Computed values

unsupported (101) nanosheet comprising 8 cationic layers of orthorhombic Pca21-Hf₀.₅Zr₀.₅O₂, polar axis c, Hf and Zr in alternate planes, with 2 × (O replaced by 2 F) on each face per 37 Å² cell / r2SCAN on r2SCAN+rVV10 geometries (remark: not checked against measurements; includes the effect of the field from its faces' net charge; it may have no barrier to the lower form; only metastable) / relative energy ΔE with the bulk m-phase (P21/c) and isolated HF and H₂O at 0 K as reference states -53.2 meV per cation
unsupported (111) nanosheet comprising 5 cationic layers of orthorhombic Pca21-ZrO₂, polar axis c, with 4 × (O replaced by 2 F) on each face per 46 Å² cell / LDA on r2SCAN+rVV10 geometries (remark: not checked against measurements; includes the effect of the field from its faces' net charge) / relative energy ΔE with the bulk m-phase (P21/c) and isolated HF and H₂O at 0 K as reference states -268.9 meV per cation
freestanding (001)-oriented tetragonal HfO₂ (P42/nmc) thin film with a thickness of 4 cation layers, indexed on a 3.6 × 3.6 × 5.2 Å cell, with 2 × (O replaced by 2 F) on each face per 25 Å² cell / LDA on r2SCAN+rVV10 geometries (remark: not checked against measurements; the film left that phase as it relaxed, and what it became depends on the search) / relative energy ΔE with the bulk m-phase (P21/c) and isolated HF and H₂O at 0 K as reference states -502.5 meV per cation